DFT results

3C-silicon carbide (F-43m, no. 216), Au on the Si site, 3C polytype, charge -2, spin 1/2, about Cs symmetry, nucleus: C with 3 Si at 1.80 to 1.83 Å and 1 Au at 2.14 Å, 3.47 Å from the atom with the most spin, mean of 2 alike; PBEsol on HSE06 geometries; isotropic ¹³C hyperfine coupling constant 5.07 MHz; ¹³C anisotropic hyperfine parameter b (A∥ = a + 2b) 8.80 MHz; atomic spin population (Voronoi partitioning) 0.098 electrons
2H-aluminum nitride, C on the N site paired with Ca on the Al site, charge -1, spin 1/2, about C3v symmetry, nucleus: C with 3 Al at 1.92 Å and 1 Ca at 2.25 Å, part of the defect and with the most spin; PBEsol on HSE06 geometries; isotropic ¹³C hyperfine coupling constant 40.3 MHz; ¹³C anisotropic hyperfine parameter b (A∥ = a + 2b) 57.8 MHz; atomic spin population (Voronoi partitioning) 0.655 electrons
carbon (Fd-3m, no. 227), substitutional vanadium atom, charge -1, spin 1, about Td symmetry, nucleus: C with 4 C at 1.54 to 1.56 Å, 2.95 Å from the atom with the most spin, mean of 12 alike; HSE06; isotropic ¹³C hyperfine coupling constant -0.02 MHz; ¹³C anisotropic hyperfine parameter b (A∥ = a + 2b) 0.74 MHz; atomic spin population (Voronoi partitioning) 0.002 electrons; integrated p spin density inside the atomic PAW sphere -0.001 electrons
baddeleyite-type hafnium oxide, C on the O site paired with Ca on the Hf site, charge -1, spin 1/2, on the O site with 3 Hf at a mean 2.08 Å, about C1 symmetry, nucleus: C with 1 O at 1.47 Å and 2 Hf at 2.14 to 2.22 Å, part of the defect and with the most spin; PBEsol on HSE06 geometries; isotropic ¹³C hyperfine coupling constant 62.2 MHz; ¹³C anisotropic hyperfine parameter b (A∥ = a + 2b) 57.9 MHz; atomic spin population (Voronoi partitioning) 0.655 electrons